First-principles data

lone H atom on freestanding monolayer h-BN hosting a 21.8° tilt boundary of 5–7 rings with homonuclear B–B bonds, the two faces of the relaxed defect are inequivalent, one labelled upper
functional: HSE06-D3(BJ) on r2SCAN+rVV10 geometries
remark: r2SCAN+rVV10 missed the one such barrier measured; partly strain, at r2SCAN+rVV10's lattice constant
energy relative to the free atom (at the transition state for passing through): 0.29 eV
energy relative to ½ H2 (at the transition state for passing through): 2.55 eV
energy relative to an adatom on the pristine sheet (at the transition state for passing through): 0.32 eV

(3OH + H2O)/GaN(0001) with one adsorbate on each top-layer Ga, surface O atom (bonded to Ga, and to Si of the adsorbate; level with the adsorbate-free surface's top heavy atom) beside the adsorbed product of the step O-H* + SiH3(NiPr2) → O-SiH3* + HNiPr2, areal coverage of 0.95 per square nanometer
functional: r2SCAN+rVV10
remark: the slab has an unscreened polarization field; the surface is metastable, as it has a lower form; the product may have lower forms
bond length O-Ga: 1.81 Å
bond length O-Si (to the adsorbate): 1.61 Å